Computed values

* dissociation of adsorbed RhCl(CO) into adsorbed Rh(CO) and Cl on Rh(111): r²SCAN+rVV10//rev-vdW-DF2 (remark: the same calculation in rev-vdW-DF2 missed its lab check; the slab's lower magnetic state isn't used) reaction barrier measured from the adsorbed reactant 0.44 eV
* dissociation of adsorbed SiHOH into adsorbed SiOH and H on Ru(10-11): rev-vdW-DF2 (remark: this method missed its lab check) reaction barrier measured from the adsorbed reactant 0.02 eV
* breakup of a C6 chain into 2 CCC units (all species adsorbed) on the (111) face of iridium, chain-C6: a chain of bare carbon atoms: optB88-vdW//rev-vdW-DF2 (remark: the same calculation in rev-vdW-DF2 missed its lab check) reaction barrier measured from the adsorbed reactant 2.39 eV
* dissociation of adsorbed CH3NCH into adsorbed CH3NC and H on Mo(111): RPBE//rev-vdW-DF2 reaction barrier measured from the adsorbed reactant 0.34 eV
* the reaction Mo(NH3)(CO)4* → Mo(NH3)(CO)3* + CO* on Mo/N-terminated β-Mo2N(001): r²SCAN+rVV10//rev-vdW-DF2 (remark: the same calculation in rev-vdW-DF2 missed its lab check; only an estimate, as no saddle converged) reaction barrier measured from the adsorbed reactant 0.40 eV
* cleavage of Al(C2H5)3* into Al(C2H5)2* and C2H5* on the aluminum-terminated (001) face of theta-CuAl2 already bearing 6.2 adsorbed C2H5 per square nanometer, 1.46 nm² cell: RPBE//rev-vdW-DF2 (remark: the surface itself rearranges; the layer rearranges into a higher form than its reference, and a lower one may exist; the reactant is unbound in this method, so this means little) reaction barrier measured from the adsorbed reactant 4.46 eV
* CHCCCHC* → CHCC* + CHC* on the Si-terminated C49-TiSi2(021) surface (a < c < b): optB88-vdW//rev-vdW-DF2 (remark: the same calculation in rev-vdW-DF2 missed its lab check; the surface itself rearranges) reaction barrier measured from the adsorbed reactant 1.13 eV
* fluorine transfer from adsorbed SiFI2 to the Si-terminated (10-11) surface of hexagonal MoSi2 to form adsorbed SiI2: RPBE//rev-vdW-DF2 (remark: an adsorbate has partly split) reaction barrier measured from the adsorbed reactant 0.77 eV
* the reaction CH* → C* + H* on Al-terminated Al3Ta(110): r²SCAN+rVV10//rev-vdW-DF2 (remark: the same calculation in rev-vdW-DF2 missed its lab check) reaction barrier measured from the adsorbed reactant 1.91 eV
* the reaction Pt(CO)* → Pt* + CO* on Si-terminated PtSi(011) (axes b < a < c): r²SCAN+rVV10//rev-vdW-DF2 (remark: the same calculation in rev-vdW-DF2 missed its lab check) reaction barrier measured from the adsorbed reactant 1.63 eV
* reaction Al(N(CH3)2)(C2H5)2* → Al(N(CH3)2)(C2H5)* + C2H5* on Al-terminated Al3Ti(110): RPBE//rev-vdW-DF2 (remark: the saddle is mainly another motion than the bond's breaking) reaction barrier measured from the adsorbed reactant 0.22 eV, E_TS − E(gas-phase reactant) -0.22 eV
* the reaction Ta((CH3)3CN)(N(CH3)2)3* → Ta((CH3)3CN)(N(CH3)2)2* + N(CH3)2* on Si-terminated TaSi2(10-12): r²SCAN+rVV10//rev-vdW-DF2 (remark: the same calculation in rev-vdW-DF2 missed its lab check) reaction barrier measured from the adsorbed reactant 0.56 eV, E_TS − E(gas-phase reactant) -2.02 eV
* Al(Me-amd)Cl* → Al(Me-amd)* + Cl* on the Al/Ir-terminated IrAl(110) surface, Me-amd: N,N'-dimethylacetamidinate: r²SCAN+rVV10//rev-vdW-DF2 (remark: the same calculation in rev-vdW-DF2 missed its lab check) reaction barrier measured from the adsorbed reactant 0.67 eV
* conversion of surface-bound AlH(N(CH3)2) to surface-bound Al(N(CH3)2) plus one H adatom on the aluminum/scandium-terminated (111) face of Al3Sc: RPBE//rev-vdW-DF2 reaction barrier measured from the adsorbed reactant 0.23 eV